{"compound": "tetragonal CrO(PO4)", "space_group": "P4/n, #85", "method": "harmonic phonons (r²SCAN+rVV10, with PBEsol+U's Born charges)", "lowest zone-center optical phonon frequency from r2SCAN (imaginary modes shown as negative) [cm^-1]": 152, "largest vibrational wavenumber at the Brillouin-zone centre (r2SCAN, LO shift omitted) [cm^-1]": 1142, "min. cell-doubling phonon freq. (r2SCAN, imaginary as negative) [cm^-1]": 84, "r2SCAN imaginary soft-mode frequency (most negative value, 0 if none) [cm^-1]": 0, "maximum phonon frequency (r2SCAN) [cm^-1]": 1204, "first moment of the normalized r2SCAN phonon density of states [cm^-1]": 515}
{"compound": "rhombohedral HfZn", "space_group": "R-3m, #166", "method": "DFT (r2SCAN)", "bulk modulus B0 [GPa]": 116}
{"compound": "tetragonal CdBeS2", "space_group": "I-42d, #122", "method": "r²SCAN+rVV10", "bulk modulus B0 [GPa]": 79}
{"compound": "CuZn2InTe2Se2", "space_group": "C2", "method": "r²SCAN+rVV10", "calculated minimum direct band gap [eV]": 0.85}
{"compound": "hexagonal carborundum", "space_group": "P63/mmc, #194", "experimental value": "SiC (phase not stated): formation enthalpy = -65.3 kJ/mol (298 K, marked uncertain)", "method": "DFT (r2SCAN)", "ΔHf [eV/atom]": -0.15}
{"compound": "triclinic Zr24IrO47(10-2) slab", "space_group": "P1, #1", "method": "DFT (r2SCAN)", "remark": "may be polar", "surface formation energy [J m⁻²]": 1.37}
{"compound": "monoclinic MgCr3N4", "space_group": "P21/m, #11", "method": "DFT (r2SCAN)", "ρ [g/cm³]": 5.46, "energy above the lowest-energy combination of other phases [meV per atom]": 13, "atomization energy per atom [eV/atom]": 4.77, "density of states at the Fermi energy [per eV per atom]": 0.33}
{"compound": "orthorhombic Nb4SiC2", "space_group": "Cmcm, #63", "method": "DFT (r2SCAN)", "ΔHf [eV/atom]": -0.67}
{"compound": "triclinic AlGeO2(AsO4)", "space_group": "P1, #1", "method": "r²SCAN+rVV10", "V/N [Å³/atom]": 13.3}
{"compound": "hexagonal Rb2Si4O9", "space_group": "P63/m, #176", "method": "r²SCAN+rVV10", "magnetization M [μB per atom]": 0.00}
{"compound": "ScHf9N12", "space_group": "C2/m", "system": "(132) surface", "method": "DFT (r2SCAN)", "surface formation energy [J m⁻²]": 1.44}
{"compound": "wurtzite boron monophosphide", "space_group": "P63mc, #186", "method": "HSE06 with spin-orbit coupling", "offset of the lowest direct bandgap above the fundamental bandgap (HSE06 hybrid functional with spin–orbit interaction) [eV]": 1.92, "spin–orbit lowering of the HSE06 gap Eg [eV]": 0.02}